Crystal & System & Method & Remark & Minimum bond distance r_min(Cu–H) [angstrom] & Maximum Cu–H bond length [angstrom] & Bond length d(Cu-O) [angstrom] & Copper–carbon bond distance to the adsorbate [angstrom] \\
\hline
clean Cu2O(111) surface & surface Cu atom (bonded to 2 H and O, and to C of the adsorbate; 0.6 Å below the adsorbate-free surface's top heavy atom) beside reacted ZnEt2 (split into C2H5Zn (on Cu and O) and C2H5O (with O from the slab, with no bond to the surface)), coverage = 0.81/nm2 & r2SCAN+rVV10 & another termination may be more stable; the surface is metastable, as it has a lower form; includes a rearrangement of the slab; other products may be lower & 1.84 & 1.91 & 1.87 & 2.24 \\